Simulation summary

near-interface V_Si at SiO2/4H-SiC(11-20), 4H-SiC side of interface 1, depth 6.8 Å, site with 4 C neighbors
functional: r2SCAN meta-GGA
remark: one site in one model; a metastable level in HSE06; the defect moves or rebonds away from this site; the same calculation in HSE06 missed its lab check
(+1/-1) charge transition level above the VBM of 4H-SiC: 1.47 eV